First-principles data

We ran Stillinger-Weber (force field) on ordered Cd<sub>0.25</sub>Zn<sub>0.75</sub>S<sub>0.75</sub>Se<sub>0.25</sub> in Cm, no. 8 and found that its incompressibility is 81 GPa. When MgZrCo<sub>2</sub>(110) in Fm-3m, no. 225 (4.3 Å slab) is calculated with hybrid DFT (HSE06), the computed bandgap is 0.0 eV. We ran vdW-DF-cx on YAlNb<sub>2</sub>O<sub>8</sub> in C2, no. 5 (remark: doubtful) and found that its electron effective mass m* is 2.61 m₀. We ran hybrid DFT (HSE06) on Sr3CaCu2Sb2 in P-4m2 (remark: doubtful) and found that its electron effective mass m* is 0.18 m₀.